Simulation summary

* GeS2 (space group P42/nmc), at 4 GPa: r2SCAN+D3(BJ) me* 0.24 m_e
* Al2V5C3 (space group R-3m): HSE06 average volume per atom 11.0 A^3/atom
* TlAgGeF6 (space group F-43m): LDA me* 0.83 m_e
* MnCuSi2 (space group P21): r2SCAN average of the 13 shortest interatomic distances from the Cu site 2.590 angstrom
* InCoMn2 (space group F-43m), (001) biaxial strain, ε∥ = +2.4%, ε⊥ = 0: PBEsol (remark: doubtful) ⟨dNN⟩ 2.623 angstrom, min. Co–1NN distance 2.623 angstrom, longest Co–neighbour distance in the first coordination sphere 2.623 angstrom
* Pt3RuSr2Si4 (space group P-4m2): WC average DOS within approximately ±0.2 eV of the Fermi level 0.394 states/eV per atom
* C6H3Cl2NO2 (space group P21/m), under 2 GPa: DSH calculated bandgap energy 4.38 eV
* V4WTa5 (space group P4/mmm): GAM formation enthalpy 0.01 eV atom⁻¹
* Ga5In2P6Sb (space group R3m), +0.75% (0001) biaxial strain: PET-OMAD-S (machine-learned potential) average volume per atom 23.0 A^3/atom
* Mn2IrCo2PdGa2 (space group P-4m2), at 4 GPa: LAK average DOS within approximately ±0.2 eV of the Fermi level 0.319 states/eV per atom, spin polarisation of the electronic states near the Fermi level 8.14 %, highest spin magnetic moment among all atomic sites 3.592 Bohr magnetons
* SrAl2ZrO6 (space group P4/mmm): PBEsol directionally averaged hole effective mass (harmonic mean) 0.776 m_e
* Y2Zn2Pb (space group P4/mbm): r2SCAN average volume per atom 23.2 A^3/atom
* PtCu3RuTa (space group Cm), Cm chemical order, 42% hetero-pairs: HSE06 (remark: doubtful: it includes the strain energy of another functional's geometry) formation enthalpy -0.05 eV atom⁻¹
* CrCo2Ge (space group P4/mmm), +1.6% biaxial strain in the (110) plane, other dimensions held: r2SCAN net magnetic moment μ 1.00 μB/atom
* InBAs2 (space group R3m): r2SCAN lattice parameter along the a axis 3.841 angstrom, lattice constant c 38.98 angstrom, mass density 5.511 g/cm3, ⟨dNN⟩ 2.264 angstrom
* CHP5O3 (space group Cc): PBE0 calculated bandgap energy 2.26 eV